orthorhombic W2C(101) deposited on tetragonal WSi2(101) by r2SCAN+rVV10 => ideal work of separation (W_sep) 3.74 J/m², shortest interatomic distance across the interface 1.99 Å, Φ(W2C) − Φ(WSi2) -0.59 eV